Computed values

When Ru(acac)2(CO)₂* → Ru(acac)(CO)₂* + acac* on Ru(10-15) with 5.9 CO nm⁻² preadsorbed (1.69 nm² cell, acac: acetylacetonate) is calculated with rev-vdW-DF2 (remark: DFT didn't follow the whole path), the Ru-O distance in the transition state (breaking bond) is 4.38 Å, the magnitude of the transition state's imaginary frequency (rigid slab) is 69 cm-1, the net Bader charge on the adsorbate in the transition state is -0.82 e and the zero-point correction to the forward barrier is -0.09 eV.